Computed values

| Crystal | Symmetry | Case | Method | Result | expt. |
|---|---|---|---|---|---|
| Al₉Mo₂Ti | #69 | - | vdW-DF3-opt1 | N(E) within ~0.4 eV of E_F 0.384 states/eV per atom | - |
| GePbSe₈Sn₂ | #10 | +1.5% [100]/[010] shear strain | HSE03 | N(E) within ~0.4 eV of E_F 0.432 states/eV per atom | - |
| L12 triiron aluminide | - | - | HSE06 | N(E) within ~0.4 eV of E_F 0.459 states/eV per atom; spin polarization near E_F -41.65 %; maximum spin magnetic moment on a single atom 3.000 μ_B | Fe3Al (D03, Fm-3m): ordered moment = 1.46 μB (for Fe, 298 K, A site, neutron diffraction) |
| AlCu₂Mg₈Zn | #89 | - | MS-PBEl | N(E) within ~0.4 eV of E_F 0.364 states/eV per atom | - |
| PtTi₄Zn | #65 | - | PBEsol | N(E) within ~0.4 eV of E_F 0.877 states/eV per atom; highest Γ-point phonon frequency of the simulation cell 315.6 1/cm; mixing enthalpy with respect to I4/mmm Ti₂Pt and I4/mmm Ti₂Zn 4.871 meV atom⁻¹ | - |
| Ba2In2AgAuSe2Te4 | Amm2 | - | r²SCAN | N(E) within ~0.4 eV of E_F 0.159 states/eV per atom | - |
| face-centered cubic yttrium | - | - | LDA | N(E) within ~0.4 eV of E_F 1.426 states/eV per atom | - |
| CSeY₂ | #166 | - | rev-vdW-DF2 | N(E) within ~0.4 eV of E_F 0.120 states/eV per atom | - |